Q: What does PBE give for ScAlGa2O6 [R3] (remark: doubtful: it includes the strain energy of another functional's geometry)?
A: The energy of mixing from AlGaO3 and ScGaO3 in the R3c structure is 11.31 meV/atom.